DFT results

1. MnCoPdNi (Pmm2), +4.5% biaxial strain in the (001) plane, other dimensions held: GGA-PBE D(E) averaged from about 0.2 eV below to about 0.2 eV above E_F 0.737 states/eV per atom, average v_F 3.221 10⁵ m/s, spin polarisation of the electronic states near the Fermi level -53.79 %, largest local spin magnetic moment μ_spin 3.947 μB